Crystal & Space group & System & Functional & Result & measured \\
\hline
Li$_{2}$TaSbO$_{6}$ & P4/m & - & HSE06 & calculated energy gap 3.1 eV & - \\
MnFePdNi$_{5}$ & P4/mmm & -1.5% (001) biaxial strain & PBEsol & magnetization M 1.2 μB/atom & - \\
Ag2NiSn & Fm-3m & - & LDA & wavenumber of the lowest-lying optical phonon at the Brillouin zone centre (negative if imaginary) 103.4 cm⁻¹ & - \\
CaCuV$_{4}$O$_{12}$ & P-1 & -1.5% (001) biaxial strain & PBE & lattice constant a 5.344 Å; lattice parameter b 6.904 Å; length of lattice vector c 7.284 Å; ρ 3.383 g cm⁻³; ⟨d$_{NN}$⟩ 1.762 Å; shortest O–X distance (X in the first shell) 1.634 Å & - \\
Co$_{4}$B$_{3}$ & C2/c & uniaxial strain ∥ [100]: +0.5% & PET-OMat-S (machine-learned potential) & strain-induced change in total energy 0.211 meV atom⁻¹; uniaxial stress (tension positive) 1.631 GPa & - \\
ordered InP$_{0.5}$Sb$_{0.5}$ & P3m1 & P3m1 chemical order, 38% hetero-pairs & PET-OMat-S (machine-learned potential) & transverse sound velocity v$_{t}$ of the polycrystalline aggregate 1.979 km s⁻¹; Debye temperature (elastic) 208.7 K & - \\
Ti2Se3Te & P3m1 & -1% biaxial strain in the (0001) plane & PBE+D3(BJ) & calculated energy gap 0.0 eV & - \\
IrCuAl$_{2}$ & Cmme & +2.4% (010) biaxial strain & PBEsol & near-Fermi-level density of states (DOS, window half-width ≈ 0.2 eV) 0.095 states/eV per atom; strain-induced change in total energy 17.09 meV atom⁻¹; half-trace of the in-plane stress tensor (compression negative) 8.272 GPa & - \\
Fe$_{2}$O$_{3}$ (iron sesquioxide) & R-3c & -1.5% (0001) biaxial strain & WC & near-Fermi-level density of states (DOS, window half-width ≈ 0.2 eV) 0.767 states/eV per atom; degree of spin polarisation around E$_{F}$ -99.43 %; max. atomic spin moment m$_{s}$ 0.895 μB & unstrained Fe2O3 (hematite, R-3c): ordered moment 4.9 μB (for Fe, bulk) \\
ordered In$_{0.25}$Ga$_{0.75}$N & P3m1 & +1% (0001) biaxial strain & PBE & strain along the (0001) plane normal -0.504 % & - \\
TlBiTe$_{2}$ (thallium bismuth ditelluride) & R-3m & - & SevenNet-0 (machine-learned potential) & mean atomic volume 36 Å³ per atom & - \\
PbSiGe$_{2}$ & P3m1 & +1.5% (0001) biaxial strain & PET-MAD-S 1.6 (machine-learned potential) & strain-induced change in total energy 4.183 meV atom⁻¹; half-trace of the in-plane stress tensor (compression negative) 1.663 GPa & - \\